First-principles data

Crystal  Symmetry  Functional  Quadrupole coupling size (Sb) [MHz]  Highest NQR line (Sb) [MHz]
breithauptite (NiSb)  P63/mmc  r2SCAN meta-GGA  116  34.9